Task: estimate the PET-OMAD-S (machine-learned potential) result for Si2CGe in P-4m2, no. 115.
Answer: lowest zone-center optical phonon frequency (negative if imaginary) 178.2 1/cm

Q: What does DFT (PBE) give for MoAl2 in P4/mmm, no. 123 (under biaxial strain of +1.5% in the (001) plane, other dimensions fixed)?
A: The lowest zone-center optical phonon frequency (negative if imaginary) is 155.4 1/cm.